Within r2SCAN+rVV10, Ba$_2$CeUS$_6$ in P2$_1$/c is found to have an EFG V$_{zz}$ (Ba) of -4.75 ×10²¹ V/m², a Ba quadrupolar asymmetry parameter η$_Q$ of 0.05, an absolute value of the nuclear quadrupole coupling constant of barium of 27.1 MHz and a position of the highest-frequency peak in the barium NQR spectrum of 13.6 MHz. Within DFT (r2SCAN), Nb$_3$Fe$_8$Cu in R3m is found to have an EFG V$_{zz}$ (Cu) of -0.55 ×10²¹ V/m², a Cu quadrupolar asymmetry parameter η$_Q$ of 0.00, an absolute value of the nuclear quadrupole coupling constant of copper of 2.90 MHz and a position of the highest-frequency peak in the copper NQR spectrum of 1.45 MHz. SrAu$_2$Ge$_2$ in P4/nmm was studied in DFT (r2SCAN), where its EFG V$_{zz}$ (Sr) equals 1.62 ×10²¹ V/m², its Sr quadrupolar asymmetry parameter η$_Q$ equals 0.00, its absolute value of the nuclear quadrupole coupling constant of strontium equals 11.9 MHz and its position of the highest-frequency peak in the strontium NQR spectrum equals 1.99 MHz. Within DFT (r2SCAN), Y$_2$RuIn in P4/mmm is found to have an EFG V$_{zz}$ (Y) of 1.19 ×10²¹ V/m², an Y quadrupolar asymmetry parameter η$_Q$ of 0.00, an EFG V$_{zz}$ (Ru) of 4.78 ×10²¹ V/m², a Ru quadrupolar asymmetry parameter η$_Q$ of 0.00, an absolute value of the nuclear quadrupole coupling constant of ruthenium of 53.2 MHz and a position of the highest-frequency peak in the ruthenium NQR spectrum of 16.0 MHz. Ni$_5$AlTe$_2$ in I4/mmm was studied in r2SCAN+rVV10, where its EFG V$_{zz}$ (Al) equals -0.39 ×10²¹ V/m², its Al quadrupolar asymmetry parameter η$_Q$ equals 0.00, its absolute value of the nuclear quadrupole coupling constant of aluminum equals 1.39 MHz, its position of the highest-frequency peak in the aluminum NQR spectrum equals 0.417 MHz, its EFG V$_{zz}$ (Te) equals -13.3 ×10²¹ V/m² and its Te quadrupolar asymmetry parameter η$_Q$ equals 0.00. FeV$_5$O$_{12}$ in P1 was studied in r2SCAN+U, where its EFG V$_{zz}$ (Fe) equals 17.3 ×10²¹ V/m² and its Fe quadrupolar asymmetry parameter η$_Q$ equals 0.29. Within DFT (r2SCAN), YbCN$_3$H$_3$ in P6$_3$/m is found to have an EFG V$_{zz}$ (C) of 3.35 ×10²¹ V/m², a C quadrupolar asymmetry parameter η$_Q$ of 0.00, an EFG V$_{zz}$ (N) of 6.30 ×10²¹ V/m², a N quadrupolar asymmetry parameter η$_Q$ of 0.37, an absolute value of the nuclear quadrupole coupling constant of nitrogen of 3.12 MHz and a position of the highest-frequency peak in the nitrogen NQR spectrum of 2.62 MHz. C16H13NO2 in P-1 was studied in r2SCAN+rVV10, where its EFG V$_{zz}$ (N) equals -7.90 ×10²¹ V/m², its N quadrupolar asymmetry parameter η$_Q$ equals 0.07, its absolute value of the nuclear quadrupole coupling constant of nitrogen equals 3.91 MHz and its position of the highest-frequency peak in the nitrogen NQR spectrum equals 3.00 MHz.